compound  system  functional  remark  out-of-plane electric field E_film (negative if opposed to the polarization P) [MV/cm]
parallel-plate capacitor of wurtzite-type Al0.67Sc0.33N(0001) with both Pt(111) plates grounded  8 cation planes thick, ordered alloy with zigzag chains of the rarer cation, fcc Pt strained to fit the film, abrupt single-domain model, with 1/3 N added for each outermost cation at its top interface, polarized toward the top interface  RPBE on r2SCAN+rVV10 geometries  not checked against measurements  1.9
short-circuited WSi2(110)/ZrO2(001)/WSi2(110) capacitor with a ferroelectric Pca2_1 film  8 cation planes thick, tetragonal WSi2 strained to fit the film, abrupt single-domain model, polarization counted from cubic fluorite  TASK on r2SCAN+rVV10 geometries  not checked against measurements; the electrode is strained by up to 7.2%  4.5